Simulation summary

formula  symmetry  case  theory  ΔE_sub [eV]
Ag3NO3Se  R3c  Ge_N defect, 1/4 substitution  r2SCAN+D3(BJ)-ATM  -0.1